Computed values

CsGeTaS5 (P-1) was studied in r2SCAN (remark: doubtful), where its mean electron mass equals 0.53 electron masses.
Within HISS, monoclinic AsAl<sub>3</sub>N<sub>3</sub>Sb (Cm) (lattice parameters set to InAl<sub>3</sub>N<sub>3</sub>Sb values) is found to have a theoretical band gap of 0.00 eV.